Computed values

hexagonal Bi₂AgLiNa₄ (#187) by r2SCAN → magnetic moment 0.00 μB/atom